First-principles data

With DFT-LDA, we obtain for a (110) slab of RhNiCuZn in F-43m, no. 216 (4.1 Å film) (remark: doubtful: it includes the strain energy of another functional's geometry) a surface energy per unit area of 2.0 J/m2.

Calculations on a (100) slab of CdZn2SeTe2 in I-4m2, no. 119 (6.4 Å film) with r2SCAN+D4 yield a surface energy per unit area of 0.4 J/m2.

Calculations on a (11-20) slab of VCo2NiSi5 in P3m1, no. 156 (5.6 Å film) with DFT (PBEsol) (remark: doubtful: the cells may differ in a second way, such as a distortion that only some of them made, so their differences needn't come from the stated change) yield a surface energy per unit area of 2.2 J/m2.

With r2SCAN+SOC, we obtain for the (111) surface of Ra2Sn in Fm-3m (9.8 Å film) a surface energy per unit area of 0.3 J/m2.